Q: What does PBEsol0 give for Pb₂Ge₂TeSe₃ (Cm) (remark: doubtful: it includes the strain energy of another functional's geometry)?
A: The formation energy referenced to the R3m phases of Ge₄TeSe₃ and Pb₄TeSe₃ is -27.32 meV/atom.